formula; case; functional; remark; initial-state O 1s core-level binding energy shift relative to the O average in the defect-free film [eV]; initial-state O 1s core-level binding energy shift relative to the same atom in the defect-free structure [eV]
amorphous 2:1:1 indium-gallium-zinc oxide; "O atom (bonded to 2 In and 1 Ga; 2.85 Å from the defect) at an O vacancy (charge 0; the missing O was bonded to 1 In, 2 Ga and 1 Zn; nearest metals Ga at 1.6 Å, Ga at 1.6 Å, In at 2.2 Å, Zn at 2.4 Å and In at 3.7 Å)"; DFT-r2SCAN; "not checked against measurements; a learned potential made the glass; with the core hole its sign may differ"; -0.35; 0.10
amorphous 2:3:1 indium-gallium-zinc oxide; "O atom (bonded to 1 In and 2 Ga; to 1 In, 2 Ga and 1 Zn without the defect; 2.37 Å from the defect) at an O vacancy (charge +2; the missing O was bonded to 1 In and 2 Ga; nearest metals Ga at 2.0 Å, In at 2.0 Å, Ga at 3.0 Å, Ga at 3.1 Å and Ga at 3.5 Å)"; DFT-r2SCAN; "not checked against measurements; a learned potential made the glass; without the cell's charged background, about 0.2 eV higher per unit of positive charge; with the core hole its sign may differ"; 0.45; -0.04
amorphous 2:1:3 indium-gallium-zinc oxide; "O atom (bonded to 2 In and 2 Zn; 3.18 Å from the defect) at an O vacancy holding one H (charge -1; as H on metal; the missing O was bonded to 1 Ga and 3 Zn; nearest metals Ga at 1.8 Å, Zn at 1.9 Å, Zn at 2.5 Å, Zn at 2.9 Å and Zn at 3.3 Å)"; DFT-r2SCAN; "not checked against measurements; a learned potential made the glass; it may ionize in a larger cell; metals trap two of the electrons, and in HSE06 such forms are almost never as stable as charge +1; without the cell's charged background, about 0.2 eV higher per unit of positive charge; with the core hole its sign may differ"; 0.22; 0.13
amorphous Ga2O3; "O atom (bonded to 3 Ga; 2.87 Å from the defect) at interstitial H (charge -1; as a hydroxyl; nearest metals Ga at 2.4 Å, Ga at 2.5 Å, Ga at 2.7 Å, Ga at 2.7 Å and Ga at 2.8 Å)"; DFT-r2SCAN; "not checked against measurements; a learned potential made the glass; metals trap two of the electrons; without the cell's charged background, about 0.2 eV higher per unit of positive charge; with the core hole its sign may differ"; 0.03; 0.02
amorphous 1:3:2 indium-gallium-zinc oxide; "O atom (bonded to 2 Ga and 1 Zn; 2.79 Å from the defect) at an O vacancy (charge +2; the missing O was bonded to 2 Ga and 1 Zn; nearest metals Ga at 2.0 Å, Zn at 2.2 Å, Ga at 2.2 Å, Ga at 2.9 Å and Ga at 2.9 Å)"; DFT-r2SCAN; "not checked against measurements; a learned potential made the glass; without the cell's charged background, about 0.2 eV higher per unit of positive charge; with the core hole its sign may differ"; 0.36; 0.38
a-In-Ga-O (cation ratio In:Ga = 1:2); "O atom (bonded to 1 In and 2 Ga; 2.70 Å from the defect) at interstitial H (charge -1; as H on metal; nearest metals In at 1.8 Å, Ga at 2.3 Å, Ga at 2.5 Å, In at 3.0 Å and In at 3.1 Å)"; DFT-r2SCAN; "not checked against measurements; a learned potential made the glass; usually not the lowest form at this charge; without the cell's charged background, about 0.2 eV higher per unit of positive charge; with the core hole its sign may differ"; -0.43; -0.07
a-In-Ga-O (cation ratio In:Ga = 1:5); "O atom (bonded to 3 Ga; 3.53 Å from the defect) at interstitial H (charge -1; as a hydroxyl; nearest metals Ga at 2.2 Å, Ga at 2.3 Å, Ga at 2.3 Å, Ga at 2.6 Å and Ga at 2.7 Å)"; DFT-r2SCAN; "not checked against measurements; a learned potential made the glass; metals trap two of the electrons, and in HSE06 such forms are almost never as stable as charge +1; includes a lasting rearrangement of the glass; without the cell's charged background, about 0.2 eV higher per unit of positive charge; with the core hole its sign may differ"; -0.54; -0.04
amorphous 2:1:2 indium-gallium-zinc oxide; "O atom (bonded to 2 Ga and 1 Zn; 2.52 Å from the defect) at an O vacancy (charge +2; the missing O was bonded to 2 In and 1 Zn; nearest metals In at 2.2 Å, In at 2.3 Å, Zn at 2.5 Å, Zn at 2.9 Å and Ga at 3.5 Å)"; DFT-r2SCAN; "not checked against measurements; a learned potential made the glass; without the cell's charged background, about 0.2 eV higher per unit of positive charge; with the core hole its sign may differ"; 0.78; 0.48
amorphous In-Ga-Zn oxide (In:Ga:Zn = 5:1:3); "O atom (bonded to 2 In and 1 Zn; 2.95 Å from the defect) at an O vacancy (charge +2; the missing O was bonded to 1 In and 3 Zn; nearest metals Zn at 2.2 Å, In at 2.2 Å, Zn at 2.3 Å, Zn at 2.3 Å and In at 2.8 Å)"; DFT-r2SCAN; "not checked against measurements; a learned potential made the glass; without the cell's charged background, about 0.2 eV higher per unit of positive charge; with the core hole its sign may differ"; 0.05; 0.43
amorphous 10:1:1 indium-gallium-zinc oxide; "O atom (bonded to 3 In; to 4 In without the defect; 3.69 Å from the defect) at an O vacancy (charge +2; the missing O was bonded to 3 In and 1 Zn; nearest metals In at 2.0 Å, Zn at 2.2 Å, In at 2.2 Å, In at 2.9 Å and Zn at 3.1 Å)"; DFT-r2SCAN; "not checked against measurements; a learned potential made the glass; includes a lasting rearrangement of the glass; without the cell's charged background, about 0.2 eV higher per unit of positive charge; with the core hole its sign may differ"; 0.04; -0.47
a-In-Ga-O (cation ratio In:Ga = 2:1); "O atom (bonded to 4 In; 3.55 Å from the defect) at an O vacancy holding one H (charge +1; as H on metal; the missing O was bonded to 1 In and 2 Ga; nearest metals In at 1.6 Å, Ga at 1.9 Å, Ga at 3.2 Å, In at 3.2 Å and Ga at 3.3 Å)"; DFT-r2SCAN; "not checked against measurements; a learned potential made the glass; includes a lasting rearrangement of the glass; without the cell's charged background, about 0.2 eV higher per unit of positive charge; with the core hole its sign may differ"; 0.34; -0.06
a-In-Zn-O (cation ratio In:Zn = 1:1); "O atom (bonded to 3 In and 2 Zn; 3.33 Å from the defect) at an O vacancy holding two H (charge 0; as two H on metals; the missing O was bonded to 3 In; nearest metals In at 1.9 Å, In at 2.3 Å, In at 2.4 Å, Zn at 3.2 Å and Zn at 3.3 Å)"; DFT-r2SCAN; "not checked against measurements; a learned potential made the glass; includes a lasting rearrangement of the glass; with the core hole its sign may differ"; -0.05; 0.09
a-In-Zn-O (cation ratio In:Zn = 1:5); "O atom (bonded to 4 Zn; 3.83 Å from the defect) at interstitial H (charge -1; as a hydroxyl; nearest metals Zn at 2.4 Å, Zn at 2.5 Å, Zn at 2.7 Å, Zn at 2.8 Å and In at 2.8 Å)"; DFT-r2SCAN; "not checked against measurements; a learned potential made the glass; it may ionize in a larger cell; metals trap two of the electrons, and in HSE06 such forms are almost never as stable as charge +1; includes a lasting rearrangement of the glass; without the cell's charged background, about 0.2 eV higher per unit of positive charge; with the core hole its sign may differ"; -0.62; 0.01
amorphous 3:1:1 indium-gallium-zinc oxide; "O atom (bonded to 2 In and 2 Ga; to 1 In and 3 Ga without the defect; 3.01 Å from the defect) at interstitial H (charge -1; as a hydroxyl; nearest metals Ga at 2.5 Å, In at 2.6 Å, In at 2.6 Å, Ga at 2.6 Å and In at 3.1 Å)"; DFT-r2SCAN; "not checked against measurements; a learned potential made the glass; metals trap two of the electrons, and in HSE06 such forms are almost never as stable as charge +1; without the cell's charged background, about 0.2 eV higher per unit of positive charge; with the core hole its sign may differ"; 0.36; 0.50
amorphous In2O3; "O atom (bonded to 3 In; 3.54 Å from the defect) at an O vacancy (charge 0; the missing O was bonded to 4 In; nearest metals In at 1.8 Å, In at 1.9 Å, In at 2.2 Å, In at 2.9 Å and In at 3.5 Å)"; DFT-r2SCAN; "not checked against measurements; a learned potential made the glass; it may ionize in a larger cell; with the core hole its sign may differ"; -0.29; -0.11
amorphous In-Zn oxide (In:Zn = 2:1); "O atom (bonded to 2 In and 1 Zn; to 3 In and 1 Zn without the defect; 1.58 Å from the defect) at interstitial H (charge +1; as a hydroxyl; nearest metals In at 2.5 Å, In at 2.6 Å, Zn at 2.7 Å, In at 2.8 Å and Zn at 2.9 Å)"; DFT-r2SCAN; "not checked against measurements; a learned potential made the glass; without the cell's charged background, about 0.2 eV higher per unit of positive charge; with the core hole its sign may differ"; -0.16; -0.13